amorphous InGaZnO4 of low density (5.24 g/cm³), O atom (bonded to 2 In and 1 Ga; 3.65 Å from the defect) at an O vacancy (charge 0; the missing O was bonded to 1 In and 3 Zn; nearest metals Zn at 1.8 Å, In at 1.9 Å, Zn at 2.3 Å and Zn at 2.7 Å); HSE06 on r2SCAN geometries (remark: such values missed their lab check; a learned potential made the glass); quadrupole coupling C_Q of ¹⁷O 5.49 MHz